DFT results

| Formula | Space group | Functional | Calculated minimum vertical band gap [eV] |
|---|---|---|---|
| Mg2AgBr5 | Cmcm | PBE0-1/3 | 5.128 |